crystal, symmetry, theory, result
CF2OS, #14, r²SCAN+D3(BJ), calculated band-gap energy 3.65 eV
CoRu2Sb, #225, rVV10, net magnetization 0.63 μB per atom
Ga2TeSe, P3m1, r²SCAN+D3(BJ), volume 27.3 Å³ per atom
LaAuO2, #13, GGA-PBEsol, volume 17.8 Å³ per atom